## CdRe2O8 (Pa-3), carriers: electrons
HSE results
me* (HSE06, lightest direction): 5.56 m_0
maximum eigenvalue of the electron effective mass tensor at the HSE06 level: 5.56 m_0
assured electron density-of-states effective mass (HSE06): 4.07 m_0
HSE06 conduction-band complexity factor: 0.8
assured Nv*K* for electrons (HSE06): 0.8
minimum same-k energy spacing from the lowest conduction band to the next near the conduction band minimum in HSE06: 0.00 eV